First-principles data

Calculations on the reaction O-SiHCl2* + NH2 → O-SiCl2* + NH3 (hydrogen abstraction by a radical; following O-H* + SiHCl3 → O-SiHCl2* + HCl; the grafted Si is bonded to one O of the surface) on α-cristobalite SiO2(101) with 4.9 single silanols per nm² (1.63 nm² cell) with r²SCAN+rVV10 (remark: charges from the smooth valence density) yield a Bader charge Q<sub>B</sub> (reacting Si, TS) of 2.80 e, a Bader charge Q<sub>B</sub> (reacting H, TS) of -0.41 e and a Bader charge Q<sub>B</sub> (reacting N, TS) of -0.88 e.
Calculations on the reaction NH2* + Si(OH)(OtBu)3 → C12H27O4Si* + NH3 (Si(OH)(OtBu)3 = tris(tert-butoxy)(hydroxy)silane) on amorphous Si3N4 with 4.3 NH2 and 4.3 NH per nm² (1.16 nm² cell) with r²SCAN+rVV10 (remark: crowded by its periodic images; one patch of a glass that a learned potential made; the slab has a lower form) yield a partial charge of the reacting Si atom at the transition state from Bader analysis of 3.21 e, a partial charge of the reacting N atom at the transition state from Bader analysis of -1.40 e, a partial charge of the reacting O atom at the transition state from Bader analysis of -1.62 e and a partial charge of the reacting H atom at the transition state from Bader analysis of 0.48 e.